Compound; Symmetry; Case; Method; Remark; Result
TlRb2NaI6; R-3; -; r2SCAN; doubtful; hole mass (harmonic mean over directions) 1.368 m_e
GaCuNiLa; R3m; uniaxial [1-100] strain of +3%; HSE06; -; "density of states within about 0.2 eV of the Fermi level 0.605 states/eV per atom; mean Fermi velocity 4.515 10⁵ m/s; energy relative to the unstrained cell 4.053 meV/atom; uniaxial stress, positive in tension 2.435 GPa"
AuPd3; I4/mmm; -1.5% (100) biaxial strain; PBEsol; -; "density of states within about 0.2 eV of the Fermi level 1.540 states/eV per atom; mean Fermi velocity 2.473 10⁵ m/s; energy relative to the unstrained cell 2.917 meV/atom; mean in-plane stress, positive in tension -2.244 GPa"
Al3CuRuPt; Pmm2; -; PBEsol; -; "lowest optical phonon at the zone centre (negative if imaginary) 109.2 cm⁻¹; electron-phonon coupling constant λ 0.312; electrons' mean free path at 300 K 6.844 nm"
TeSnO4; P2_13; -; PBEsol; without LO-TO splitting; highest zone-center phonon 748 cm-1
AlIn2As2Sb; I-4m2; -; r2SCAN; -; hole mass (harmonic mean over directions) 0.093 m_e
Ba2CoSn; R3m; -; r2SCAN; -; magnetic moment 0.2 μB/atom
AlIn4PAs4; Imm2; uniaxial strain ∥ [100]: +3%, transverse dimensions constant; HSE06; -; "mean distance to the nearest neighbour 2.589 Å; shortest distance from As to its first shell of neighbours 2.509 Å; longest distance from As to its first shell of neighbours 2.670 Å"